YTaN$_{2}$ (Pnma) by r2SCAN+rVV10 -> r2SCAN+rVV10 work of adhesion W$_{ad}$ with Cu(001) 1.96 J/m^2, interface energy with Cu(001) (r2SCAN+rVV10) 2.29 J/m^2, wetting ratio W$_{ad}$/2γ with Cu(001) (r²SCAN+rVV10) 0.48
Y$_{4}$HfN$_{5}$ (I4) by r2SCAN+rVV10 -> r2SCAN+rVV10 work of adhesion W$_{ad}$ with Cu(001) 1.70 J/m^2, interface energy with Cu(001) (r2SCAN+rVV10) 1.74 J/m^2, wetting ratio W$_{ad}$/2γ with Cu(001) (r²SCAN+rVV10) 0.42
TaRh$_{4}$Al$_{5}$ (P4/mmm) by r2SCAN+rVV10 -> r2SCAN+rVV10 work of adhesion W$_{ad}$ with Cu(001) 3.36 J/m^2